[r2SCAN] Y2ScAuN (space group #123): nearest neighbours (Sc–N) = 2.13 Å, nearest neighbours (Y–N) = 2.41 Å, nearest neighbours (Y–Au) = 3.22 Å
[r2SCAN] Ac6BiO12 (space group #148): nearest neighbours (Bi–O) = 2.15 Å, nearest neighbours (Ac–O) = 2.44 Å
[r2SCAN] LaCuCmO4 (space group #107): nearest neighbours (Cu–O) = 1.98 Å, nearest neighbours (Cm–O) = 2.32 Å, nearest neighbours (La–O) = 2.37 Å
[r2SCAN] Cu4Mg2V6O21 (space group #1): nearest neighbours (V–O) = 1.64 Å, nearest neighbours (Cu–O) = 1.89 Å, nearest neighbours (Mg–O) = 1.99 Å
[r²SCAN+U+rVV10] KV2Br6 (space group C2/m): nearest neighbours (V–Br) = 2.58 Å, nearest neighbours (K–Br) = 3.21 Å
[r2SCAN] LaIrPdGe2 (space group P4/nmm): nearest neighbours (Ir–Ge) = 2.50 Å, nearest neighbours (Pd–Ge) = 2.52 Å, nearest neighbours (La–Pd) = 3.25 Å
[r2SCAN] zeolite SSZ-24 (SiO2): nearest neighbours (Si–O) = 1.60 Å
[r²SCAN+rVV10] C19H14Cl3N2ORh (space group #2): nearest neighbours (H–C) = 1.08 Å, nearest neighbours (C–O) = 1.15 Å, nearest neighbours (N–C) = 1.32 Å, nearest neighbours (C–C) = 1.37 Å, nearest neighbours (C–Cl) = 1.77 Å, nearest neighbours (Rh–C) = 1.82 Å
[r²SCAN+U+rVV10] ordered Cs1.5Li0.5CuBr4 (space group #12): nearest neighbours (Cu–Br) = 2.31 Å, nearest neighbours (Li–Br) = 2.70 Å, nearest neighbours (Cs–Br) = 3.49 Å
[r2SCAN] ZrPdAu2 (space group #59): nearest neighbours (Au–Au) = 2.83 Å, nearest neighbours (Zr–Pd) = 2.85 Å
[r²SCAN+rVV10] Y6RhBi2 (space group P-62m): nearest neighbours (Y–Rh) = 2.88 Å, nearest neighbours (Y–Bi) = 3.26 Å
[r2SCAN] SrAgAuAl2 (space group #44): nearest neighbours (Au–Al) = 2.52 Å, nearest neighbours (Ag–Al) = 2.57 Å, nearest neighbours (Sr–Au) = 3.40 Å
[r2SCAN] MnFe (space group #129): nearest neighbours (Fe–Fe) = 2.58 Å, nearest neighbours (Mn–Fe) = 2.62 Å
[r2SCAN] Sc6NiRh (space group I4/mmm): nearest neighbours (Sc–Ni) = 2.77 Å, nearest neighbours (Sc–Rh) = 2.77 Å, nearest neighbours (Sc–Sc) = 3.05 Å
[r2SCAN] SrTi2Pt2 (space group #139): nearest neighbours (Ti–Pt) = 2.57 Å, nearest neighbours (Sr–Pt) = 3.42 Å
[r2SCAN] Na2LaPuS4 (space group #10): nearest neighbours (Pu–S) = 2.82 Å, nearest neighbours (La–S) = 2.88 Å, nearest neighbours (Na–S) = 2.94 Å